At the PBE level, PdMn₈Si₂Sb₄ [I4̄2m, no. 121] shows a heat of formation of -0.1 eV atom⁻¹.
At the PBEsol level, Pb₂Th₃ [P4/mbm, no. 127] shows a heat of formation of -0.3 eV atom⁻¹.
At the SCAN level, ZrSi₂O₆ [C2, no. 5] (remark: doubtful: it includes the strain energy of another functional's geometry) shows a heat of formation of -3.2 eV atom⁻¹.
At the PET-OMat-S (machine-learned potential) level, ordered MoS₁.₅Se₀.₅ [R3m, no. 160] (remark: doubtful: it includes the strain energy of another functional's geometry) shows a heat of formation of -0.8 eV atom⁻¹.
According to MACE-MPA-0 (machine-learned potential), TlNaCl₃ [Fm3̄m, no. 225] has a heat of formation of -1.1 eV atom⁻¹.
According to LAK, Hf₂SnPbO₆ [P4/mmm, no. 123] (remark: doubtful: it includes the strain energy of another functional's geometry) has a heat of formation of -2.8 eV atom⁻¹.
According to PBEsol, SnMg₆Sb [Amm2, no. 38] has a heat of formation of -0.1 eV atom⁻¹.
At the PBE level, Li4SnH4 [I4/m] (remark: doubtful: it includes the strain energy of another functional's geometry) shows a heat of formation of -0.2 eV atom⁻¹.
At the rev-vdW-DF2 level, NbTi₂ZrN₄ [P2/m, no. 10] shows a heat of formation of -1.8 eV atom⁻¹.
At the PBEsol level, NiFeTa₂S₂ [Pm, no. 6] (remark: doubtful: it includes the strain energy of another functional's geometry) shows a heat of formation of -0.5 eV atom⁻¹.
According to r2SCAN, Sn₂PdAg₅ [Pm, no. 6] has a heat of formation of -0.1 eV atom⁻¹.
At the LDA level, AlGaHg₂O₄ [P3̄m1, no. 164] (remark: doubtful: it includes the strain energy of another functional's geometry) shows a heat of formation of -1.7 eV atom⁻¹.